tetragonal CuBe$_2$BS$_4$ (space group I$\bar{4}$2m, No. 121) / r2SCAN / density: 3.21 g/cm³ / energy above competing phases: 0 meV/atom / cohesive energy: 4.52 eV/atom
tetragonal Li$_4$MgHf$_{15}$N$_{20}$ (space group P4/m, No. 83) / r2SCAN / density: 11.27 g/cm³ / energy above competing phases: 18 meV/atom / cohesive energy: 6.79 eV/atom / states at Fermi level: 0.12 per eV per atom